Simulation summary

formula	space group	case	method	remark	work function [eV]
PtRu4Sc5(1 0 1) surface	No. 123	12.5 Å slab	HSEsol	-	3.47
Zn4AgAu2(10-11) surface	No. 166	7.4 Å slab	DFT (r2SCAN)	-	4.31
CuPt2Hf	-	(100)-oriented slab, thickness ≈ 8 Å, indexed as {110} in the underlying tetragonal cell, Ag substituted for the outermost Cu	MS-B86bl	-	4.49
RuAgCu2	-	(11-20) film, about 8 Å thick, with Pt for the outermost Ag	DFT-LDA	-	4.99
CuCoHf2Ge2(11-20) surface	No. 156	6.1 Å slab	DFT (r2SCAN)	-	4.30
Al2PdPt2Zr3Mg(1 1 0) surface	No. 38	5.2 Å slab	r²SCAN+SOC	-	3.71
Al2GaC(10-10) surface	No. 194	5.3 Å slab	DFT (PBEsol)	-	4.02
Bi4Ni(1 0 0) surface	No. 125	9.7 Å slab	HISS+SOC	-	3.88
Y3PdAg2	P-3m1	(11-20) surface, 10.0 Å film	DFT (r2SCAN)	-	3.25
Mg4IrPtAl2	P-6m2	(11-20) surface, 10.8 Å film	hybrid DFT (HSE06)	-	4.16
NbCoGe2(1 0 0) surface	No. 129	12.9 Å slab	DFT (r2SCAN)	-	4.51
Ni2PdFeMn2(1 1 0) surface	No. 99	7.7 Å slab	DFT (PBEsol)	-	4.57
MoW2Nb(0 1 0) surface	No. 71	6.7 Å slab	r²SCAN+SOC	-	4.74
Pd5MnMg4(1 1 0) surface	No. 123	4.3 Å slab	DFT (r2SCAN)	not the ground state	4.00
Zr3HfCN3(1 1 0) surface	No. 99	9.1 Å slab	r²SCAN+SOC	-	2.29
MnCoS3(0 1 0) surface	No. 11	6.5 Å slab	DFT-LDA	doubtful	5.32
hafnium indium carbide(11-20) surface	No. 160	9.8 Å slab	HSE12s	-	3.38
V2Nb2CN3(11-20) surface	No. 156	4.3 Å slab	r²SCAN+D3(BJ)	-	3.88
RuAsSe	P21/c	(001) surface, 11.3 Å film	DFT-LDA	doubtful	5.12
La5As4S(1 1 0) surface	No. 139	6.1 Å slab	DFT (PBEsol)	-	2.88
Au2Sb(11-20) surface	No. 194	8.3 Å slab	rev-vdW-DF2	-	4.93
ScTe	P63/mmc	(11-20) surface, 6.1 Å film	HISS	-	3.23
Zn2Ni5As(1 0 0) surface	No. 139	3.6 Å slab	DFT-LDA	-	4.86
CoPd	P-3m1	(10-10) surface, 6.8 Å film	WC	-	4.80
Al2RhNb(1 1 0) surface	No. 123	8.3 Å slab	DFT (r2SCAN)	-	4.39
Sc3Sn	Pm-3m	(111) surface, 5.1 Å film	rev-vdW-DF2	-	3.88
InCuAgY(1 1 0) surface	No. 216	7.1 Å slab	DFT-LDA	-	4.06
GaNiV(11-20) surface	No. 194	8.2 Å slab	rMS-RPBEl	-	4.77
BiSn2Ga2(1 0 0) surface	No. 139	7.7 Å slab	TM	-	4.01
CoRu3Sc4(1 0 0) surface	No. 139	4.4 Å slab	HSE03	-	3.63
Cu2Pd3V	-	(101)-oriented slab, ~13 Å thick ({301} of the parent tetragonal lattice)	DFT (PBEsol)	-	4.64
Pd5ZrSc4(1 1 0) surface	No. 123	9.1 Å slab	DFT (r2SCAN)	-	3.61